Calculations on Ti$_3$O$_3$N$_2$ (Cmcm) with G0W0@r2SCAN yield a computed E$_g$,dir − E$_g$ (G0W0+SOC) of 0.12 eV.
Calculations on BiInO$_4$ (P2/c) with G0W0@r2SCAN (with r2SCAN's spin-orbit coupling added) yield a computed E$_g$,dir − E$_g$ (G0W0+SOC) of 0.00 eV.
Calculations on sanmartinite (ZnWO$_4$) with G0W0@r2SCAN (with r2SCAN's spin-orbit coupling added) yield a computed E$_g$,dir − E$_g$ (G0W0+SOC) of 0.00 eV.
Calculations on monoclinic YNbO$_4$ with G0W0@r2SCAN (with r2SCAN's spin-orbit coupling added) yield a computed E$_g$,dir − E$_g$ (G0W0+SOC) of 0.13 eV.